Calculated properties

crystal; symmetry; case; theory; remark; result
Hf2GaC; P63/mmc; (10-10) surface, ending in Ga (out of Hf2Ga) over 2 Hf (out of Hf2Ga) and 2 C; DFT (r2SCAN); -; work function φ 3.77 eV
RbSbO₂; No. 15; (1 1 1̄) facet, top layer O, then Sb, from the bulk band edges; DFT (r2SCAN); -; E_vac − E_CBM 2.57 eV
TaNbO5; C2/c; random alloy; hybrid DFT (HSE06); -; "separation between the VBM and the conduction-band edge close to wave vector (0.17, 0.44, −0.08) 4.38 eV; band gap to the lowest conduction band at (0.5, 0.5, 0) on the Brillouin zone boundary 4.39 eV; separation between the VBM and the conduction-band edge close to wave vector (0, 0.56, 0) 4.41 eV; band gap to the lowest conduction band at (1, 0, 0) on the Brillouin zone boundary 4.60 eV"
LuInSi₂O₇; No. 12; random substitutional alloy; hybrid DFT (HSE06); -; calculated bandgap 5.26 eV
ordered Cd₀.₇₅Zn₀.₂₅Te; No. 121; Hᵢ defect; r²SCAN+rVV10 with HSE06 band edges; -; "charge-state transition level (+/-) referenced to the VBM 1.01 eV; charge-state transition level (+/-) under the CBM 0.70 eV"
InMgY; No. 189; v_Mg⁰ defect, Mg-rich; DFT (r2SCAN); -; formation energy E_f 1.55 eV
Cu2UO2(PO4)2; C2/m; (001) surface, ending in half a plane of Cu over O; DFT (r2SCAN); -; on-site magnetic moment μ of the outermost Cu atoms 0.62 μB
P₂N₆H₁₀S; No. 14; v_H defect, site 4e at 0.47 0.23 0.7; hybrid DFT (HSE06); -; "charge-state transition level (+/-) referenced to the VBM 1.59 eV; charge-state transition level (+/-) under the CBM 4.06 eV"
AgGdSe₂; No. 109; (1 0 0) facet, top layer AgGdSe2, then AgGdSe2; r²SCAN+rVV10; -; outward relaxation of surface Gd atoms relative to the slab center -0.09 Å
Ag₃PSe₄; No. 31; F_Se defect, site 4b at 0.23 0.64 0.5; hybrid DFT (HSE06); -; "charge-state transition level (+/0) referenced to the VBM 1.38 eV; donor ionization energy (+/0) 0.02 eV"
platinum cobalt oxide delafossite; -; oxygen interstitial migration, path: the easiest; r²SCAN+U on a learned potential's paths; -; migration barrier 1.41 eV
ScMn2; Cmcm; (010) surface, ending in Mn over 2 Sc; DFT (r2SCAN); -; work function φ 3.61 eV
SbAsSe₃; No. 62; Co_As defect; r²SCAN+rVV10 with HSE06 band edges; further charges may be stable; "acceptor ionization energy (0/-) 0.63 eV; charge-state transition level (0/-) under the CBM 0.30 eV"
Cu₃Y₂Ca; No. 123; (1 0 0) facet, top layer half a layer of Cu, then CaY₂; DFT (r2SCAN); -; specific surface energy 1.23 J/m²
4H-carborundum; -; K_Si defect, site 2a at 0 0 0, in the growth that favours it most; r²SCAN with HSE06 band edges; -; E_form (EF at midgap) 9.22 eV
beta-zinc tetraborate; -; (1 1 0) facet, top layer BO, then 3 O, from the bulk band edges; hybrid DFT (HSE06); -; E_vac − E_CBM 0.58 eV
molybdenite (moly disulfide); No. 194; nearest-neighbor Ta_Mo–v_Mo pair; hybrid DFT (HSE06); -; "Eb (p-type limit, EF = Ev, > 0 is attractive) 0.45 eV; Eb (EF = Ev + Eg/2, > 0 is attractive) -0.22 eV; Eb (neutral pair from neutral constituents, > 0 is attractive) 0.45 eV"
indium gallium zinc oxide; No. 10; nearest-neighbor Li_Zn–Hᵢ pair, an ordered alloy; PBE0; -; "Eb (Li_Zn⁰ + Hᵢ⁺ ⇌ (Li_Zn–Hᵢ)⁺, > 0 is attractive) 0.45 eV; Eb (Li_Zn⁻ + Hᵢ⁺ ⇌ (Li_Zn–Hᵢ)⁰, > 0 is attractive) 0.91 eV"
monoclinic hafnium(IV) oxide; -; nearest-neighbor In_Hf–Fᵢ pair; hybrid DFT (HSE06); "In_Hf–F_i(0) can rearrange into a lower defect; the host may rearrange around In_Hf–F_i(0); In_Hf–F_i can rearrange into a lower defect"; "metastable acceptor ionization energy (0/-) 1.93 eV; metastable charge-state transition level (0/-) under the CBM 3.76 eV"
MoKCs₂F₆; No. 225; (1 1 1) facet, top layer half a layer of K, then Cs, from the bulk band edges; r²SCAN+U; -; E_vac − E_CBM -1.10 eV
GeO; Pca21; O vacancy; r²SCAN+rVV10 with HSE06 band edges; further charges may be stable; "number of unpaired electrons (q = +1) 1; number of unpaired electrons (q = 0) 0.00; number of unpaired electrons (q = -2) 0.00"
RuNbP; No. 62; (1 0 0) facet, top layer Nb, then Ru; DFT (r2SCAN); -; outward relaxation of surface Nb atoms relative to the slab center -0.35 Å
TbPO4; I41/amd; O vacancy; r²SCAN with HSE06 band edges; further charges may be stable; "number of unpaired electrons (q = +2) 0.00; number of unpaired electrons (q = 0) 0.00; number of unpaired electrons (q = -1) 1"
Mg2Ti3O8; C2/m; (110) surface, ending in O over O and MgTi; DFT (r2SCAN); -; mean in-plane tensile surface stress 1.6 N/m